Calculated properties

Q: What does DFT (r2SCAN) give for a nearest-neighbor Si_{i}–Bi_{Si} pair in Si (charge state +1) (remark: such values missed their lab check; one k-point can split like atoms by about 0.3 eV; the frozen core may make Si's shifts 10 to 20% too large)?
A: The initial-state Si 2p binding-energy shift from the perfect crystal (one atom 3.6 Å from the defect's centre, the 2nd highest in value of 3 sorts there) is 0.57 eV, the initial-state Si 2p binding-energy shift from the perfect crystal (one atom 3.6 Å from the defect's centre, the highest in value of 3 sorts there) is 0.64 eV, the initial-state Si 2p binding-energy shift from the perfect crystal (mean over 2 atoms 4.0 Å from the defect's centre) is 0.60 eV, the initial-state Si 2p binding-energy shift from the perfect crystal (mean over 2 atoms 4.1 Å from the defect's centre, the lower in value of 2 sorts there) is 0.36 eV, the initial-state Si 2p binding-energy shift from the perfect crystal (one atom 4.1 Å from the defect's centre, the higher in value of 2 sorts there) is 0.44 eV and the initial-state Si 2p binding-energy shift from the perfect crystal (one atom 4.3 Å from the defect's centre) is 0.37 eV.

Task: estimate the DFT (r2SCAN) result for Ge on Si's site next to O on N's site in beta-Si3N4 (P63/m) (charge -1, on the N site with 3 Si at 1.73 Å) (remark: such values missed their lab check; the frozen core may make Si's shifts 10 to 20% too large).
Answer: initial-state Si 2p binding-energy shift from the perfect crystal (one atom 2.8 Å from the defect's centre) -0.73 eV, initial-state Si 2p binding-energy shift from the perfect crystal (one atom 2.9 Å from the defect's centre) -0.22 eV, initial-state Si 2p binding-energy shift from the perfect crystal (mean over 2 atoms 3.0 Å from the defect's centre, the lower in value of 2 sorts there) -0.79 eV, initial-state Si 2p binding-energy shift from the perfect crystal (one atom 3.0 Å from the defect's centre, the higher in value of 2 sorts there) -0.22 eV and initial-state Si 2p binding-energy shift from the perfect crystal (mean over 2 atoms 3.3 Å from the defect's centre) -0.79 eV

Q: What does DFT (r2SCAN) give for a nearest-neighbor v_{C}–N_{C} pair in 4H-SiC (4H, q = -1, sites: C (4 Si at 1.89 Å) and C (4 Si at 1.88–1.90 Å)) (remark: such values missed their lab check; the frozen core may make Si's shifts 10 to 20% too large)?
A: The initial-state Si 2p binding-energy shift from the perfect crystal (one atom 1.2 Å from the defect's centre) is -0.81 eV, the initial-state Si 2p binding-energy shift from the perfect crystal (one atom 2.0 Å from the defect's centre) is -0.02 eV, the initial-state Si 2p binding-energy shift from the perfect crystal (mean over 2 atoms 2.4 Å from the defect's centre) is -0.85 eV, the initial-state Si 2p binding-energy shift from the perfect crystal (mean over 2 atoms 2.9 Å from the defect's centre) is 0.05 eV and the initial-state Si 2p binding-energy shift from the perfect crystal (one atom 3.4 Å from the defect's centre) is -0.86 eV.

Q: What does DFT (r2SCAN) give for the F_{i} defect in low quartz (SiO2) (charge state +1) (remark: such values missed their lab check; metastable, as the same atoms form a lower defect; a lower, rearranged state exists; the frozen core may make Si's shifts 10 to 20% too large)?
A: The initial-state Si 2p binding-energy shift from the perfect crystal (mean over 2 atoms 2.6 Å from the defect's centre) is 1.89 eV, the initial-state Si 2p binding-energy shift from the perfect crystal (one atom 2.7 Å from the defect's centre) is 0.77 eV, the initial-state Si 2p binding-energy shift from the perfect crystal (one atom 3.0 Å from the defect's centre) is 0.72 eV and the initial-state Si 2p binding-energy shift from the perfect crystal (one atom 3.4 Å from the defect's centre) is 0.90 eV.